First-principles data

| Formula | Symmetry | Functional | Density of states within about 0.2 eV of the Fermi level [states/eV per atom] | Shear modulus (Hill average) [GPa] | Young's modulus (Hill average) [GPa] | Elastic constant C11 [GPa] | Elastic constant C12 [GPa] | Elastic constant C13 [GPa] |
|---|---|---|---|---|---|---|---|---|
| TiWIr6 | P-6m2 | GGA-PBEsol | 0.390 | 212.9 | 532.8 | 661.9 | 209.7 | 187.4 |